{"compound": "Cl6HgPt", "space_group": "C2/m", "system": "+3% uniaxial deformation along [001]", "method": "HSE06+D3", "remark": "without LO-TO splitting", "highest optical phonon frequency at Γ [cm-1]": 345}
{"compound": "Ca2CdO6Te", "space_group": "R3", "method": "PBEsol", "remark": "without LO-TO splitting", "highest optical phonon frequency at Γ [cm-1]": 674}
{"compound": "Al4In3P7", "space_group": "R3m", "system": "+2.4% uniaxial deformation along [1-100]", "method": "r2SCAN", "remark": "without LO-TO splitting", "highest optical phonon frequency at Γ [cm-1]": 468}
{"compound": "BaNi2O7Ti2", "space_group": "I4/mmm", "method": "PBEsol", "remark": "not the ground state; without LO-TO splitting", "highest optical phonon frequency at Γ [cm-1]": 619}
{"compound": "Ag2CuMg", "space_group": "I4/mmm", "system": "(110) biaxial strain, ε = -2.4%", "method": "HSE06", "remark": "without LO-TO splitting", "highest optical phonon frequency at Γ [cm-1]": 261}
{"compound": "CaF6Mn", "space_group": "R-3", "system": "(0001) biaxial strain, ε = +1.5%", "method": "HISS", "remark": "without LO-TO splitting", "highest optical phonon frequency at Γ [cm-1]": 679}
{"compound": "As4BGa2In", "space_group": "R3m", "method": "HSE06", "remark": "without LO-TO splitting", "highest optical phonon frequency at Γ [cm-1]": 645}
{"compound": "Na2Cu2ZrSe4", "space_group": "C2/m", "system": "on the lattice of Na2Cu2ZrS4", "method": "PBEsol", "remark": "without LO-TO splitting", "highest optical phonon frequency at Γ [cm-1]": 258}
{"compound": "Hf2N4TaZr", "space_group": "P3m1", "method": "PBEsol", "remark": "without LO-TO splitting", "highest optical phonon frequency at Γ [cm-1]": 667}
{"compound": "In2SY2", "space_group": "R-3m", "system": "(0001) biaxial strain, ε = -1%", "method": "r2SCAN", "remark": "without LO-TO splitting", "highest optical phonon frequency at Γ [cm-1]": 317}
{"compound": "CdRh5", "space_group": "P4/mmm", "system": "+1.2% uniaxial deformation along [110]", "method": "PBEsol", "remark": "without LO-TO splitting", "highest optical phonon frequency at Γ [cm-1]": 238}
{"compound": "BIn2LaPt2", "space_group": "P4/mmm", "method": "PBEsol", "remark": "without LO-TO splitting", "highest optical phonon frequency at Γ [cm-1]": 350}
{"compound": "Cl2KTl", "space_group": "R-3m", "method": "PBEsol", "remark": "without LO-TO splitting", "highest optical phonon frequency at Γ [cm-1]": 152}
{"compound": "AgCd2InS4", "space_group": "I-42m", "system": "-3% biaxial strain in the (001) plane", "method": "PBEsol", "remark": "without LO-TO splitting", "highest optical phonon frequency at Γ [cm-1]": 315}
{"compound": "As5Mo6P", "space_group": "P-62m", "method": "MACE-MPA-0 (machine-learned potential)", "remark": "without LO-TO splitting", "highest optical phonon frequency at Γ [cm-1]": 295}
{"compound": "BiNbO6Pb2", "space_group": "C2/m", "method": "MACE-MPA-0 (machine-learned potential)", "remark": "without LO-TO splitting", "highest optical phonon frequency at Γ [cm-1]": 676}
{"compound": "Ga3In3P4Sb2", "space_group": "P3m1", "method": "r2SCAN", "remark": "without LO-TO splitting", "highest optical phonon frequency at Γ [cm-1]": 361}
{"compound": "LaScSe2", "space_group": "P4/mmm", "method": "PBEsol", "remark": "without LO-TO splitting", "highest optical phonon frequency at Γ [cm-1]": 228}
{"compound": "Co2P2Zr", "space_group": "P-3m1", "system": "+2% uniaxial deformation along [11-20]", "method": "PBEsol", "remark": "without LO-TO splitting", "highest optical phonon frequency at Γ [cm-1]": 412}
{"compound": "Sc2ZrTiCu8", "space_group": "I4/mmm", "system": "on the lattice of Sc2ZrTiAg8", "method": "r2SCAN", "remark": "without LO-TO splitting", "highest optical phonon frequency at Γ [cm-1]": 183}
{"compound": "CaO3Zr", "space_group": "R-3", "method": "r2SCAN", "remark": "without LO-TO splitting", "highest optical phonon frequency at Γ [cm-1]": 654}
{"compound": "TiMo2Al9", "space_group": "Fmmm", "method": "HISS", "remark": "without LO-TO splitting", "highest optical phonon frequency at Γ [cm-1]": 425}
{"compound": "HfRuPdGa", "space_group": "I-4m2", "method": "HSE06", "remark": "without LO-TO splitting", "highest optical phonon frequency at Γ [cm-1]": 196}
{"compound": "YZn", "space_group": "Cmcm", "method": "PBEsol", "remark": "without LO-TO splitting", "highest optical phonon frequency at Γ [cm-1]": 192}
{"compound": "V2Sn", "space_group": "I4/mmm", "system": "+2% biaxial strain in the (100) plane, other dimensions held", "method": "HSE06", "remark": "without LO-TO splitting", "highest optical phonon frequency at Γ [cm-1]": 284}
{"compound": "F6InKNaRb", "space_group": "F-43m", "method": "PBEsol+D3(BJ)-ATM", "remark": "without LO-TO splitting", "highest optical phonon frequency at Γ [cm-1]": 523}
{"compound": "Au3Hf2Rh", "space_group": "P4mm", "system": "+0.5% uniaxial deformation along [110]", "method": "r2SCAN", "remark": "without LO-TO splitting", "highest optical phonon frequency at Γ [cm-1]": 168}
{"compound": "BaMgInSn2", "space_group": "I-4m2", "method": "PBEsol", "remark": "without LO-TO splitting", "highest optical phonon frequency at Γ [cm-1]": 199}
{"compound": "Ba2O7Sb2", "space_group": "Imma", "method": "HSE06", "remark": "without LO-TO splitting", "highest optical phonon frequency at Γ [cm-1]": 752}
{"compound": "ordered Cu2Sn0.5Ge0.5S3", "space_group": "Cm", "system": "+3% (100) biaxial strain, out-of-plane dimension fixed", "method": "PET-OMat-S (machine-learned potential)", "remark": "without LO-TO splitting", "highest optical phonon frequency at Γ [cm-1]": 321}
{"compound": "Ge4C", "space_group": "R3m", "method": "PET-OMat-S (machine-learned potential)", "remark": "without LO-TO splitting", "highest optical phonon frequency at Γ [cm-1]": 604}
{"compound": "Cl3Mo", "space_group": "R-3c", "method": "HSE06", "remark": "not the ground state; without LO-TO splitting", "highest optical phonon frequency at Γ [cm-1]": 333}